First-principles data

Within r²SCAN+rVV10, Cs4SrCdTe4 (space group I222) is found to have a shear modulus of 4 GPa and a Young's modulus of elasticity of 12 GPa.
Mn3Ge7 (space group Im-3m, cubic) was studied in r2SCAN, where its shear modulus equals 23 GPa and its Young's modulus of elasticity equals 64 GPa.
YCo (space group P6_3/mmc, hexagonal) was studied in r2SCAN, where its shear modulus equals 40 GPa and its Young's modulus of elasticity equals 101 GPa.
MgHfO2(OH)2 (space group P2_1/c, monoclinic) was studied in r²SCAN+rVV10, where its shear modulus equals 93 GPa and its Young's modulus of elasticity equals 232 GPa.
ReRuOsIr (space group Amm2, orthorhombic) was studied in r2SCAN, where its shear modulus equals 245 GPa and its Young's modulus of elasticity equals 608 GPa.
Within r2SCAN, Mn2PtGe (space group P4/mmm, tetragonal) is found to have a shear modulus of 54 GPa and a Young's modulus of elasticity of 142 GPa.
Within r²SCAN+rVV10, MgBeTe2 (space group Pna2_1, orthorhombic) is found to have a shear modulus of 22 GPa and a Young's modulus of elasticity of 58 GPa.
Y2Mn4C5 (space group C2/m) was studied in r2SCAN, where its shear modulus equals 90 GPa and its Young's modulus of elasticity equals 223 GPa.
TlCa3N3 (space group P4/mmm, tetragonal) was studied in r2SCAN, where its shear modulus equals 47 GPa and its Young's modulus of elasticity equals 118 GPa.
Y4ScRh6Ge6 (space group Im-3m, cubic) was studied in r2SCAN, where its shear modulus equals 70 GPa and its Young's modulus of elasticity equals 178 GPa.
BeMo2O4 (space group Ima2, orthorhombic) was studied in r²SCAN+U, where its shear modulus equals 100 GPa and its Young's modulus of elasticity equals 253 GPa.
Cs8TeSe3 (space group I4/mmm) was studied in r2SCAN, where its shear modulus equals 5 GPa and its Young's modulus of elasticity equals 13 GPa.
LiCo2MoN4 (space group I-42m) was studied in r2SCAN, where its shear modulus equals 52 GPa and its Young's modulus of elasticity equals 137 GPa.
Within r2SCAN, Be4Te3Se (space group P-4m2, tetragonal) is found to have a shear modulus of 45 GPa and a Young's modulus of elasticity of 110 GPa.
Within r²SCAN+U, titanium monoxide (TiO) (space group Pm-3m, cubic) is found to have a shear modulus of 102 GPa and a Young's modulus of elasticity of 261 GPa.
CoPd7As2 (space group I4/mmm, tetragonal) was studied in PBEsol, where its shear modulus equals 56 GPa and its Young's modulus of elasticity equals 152 GPa.
NbCr2C2 (space group P-3m1, trigonal) was studied in r2SCAN, where its shear modulus equals 86 GPa and its Young's modulus of elasticity equals 221 GPa.
Sc3Ti4N8 (space group I4/mmm, tetragonal) was studied in r2SCAN, where its shear modulus equals 181 GPa and its Young's modulus of elasticity equals 431 GPa.
Within r2SCAN, NbAs (space group Pnma) is found to have a shear modulus of 77.6 GPa and a Young's modulus of elasticity of 197 GPa.
Within r2SCAN, Co2Pd11In3S2 (space group I4/mmm, tetragonal) is found to have a shear modulus of 43 GPa and a Young's modulus of elasticity of 117 GPa.
Within PBEsol, Co4GeSi (space group Pbam) is found to have a shear modulus of 90 GPa and a Young's modulus of elasticity of 239 GPa.
Ti3Nb2Fe3Ru2Sb5 (space group Imm2, orthorhombic) was studied in PBEsol, where its shear modulus equals 57 GPa and its Young's modulus of elasticity equals 152 GPa.
Ti4CrMnInAl (space group P4/mmm, tetragonal) was studied in r2SCAN, where its shear modulus equals 60 GPa and its Young's modulus of elasticity equals 154 GPa.
barium cuprate (BaCuO2) (space group Pnma, orthorhombic) was studied in r²SCAN+U, where its shear modulus equals 26 GPa and its Young's modulus of elasticity equals 71 GPa.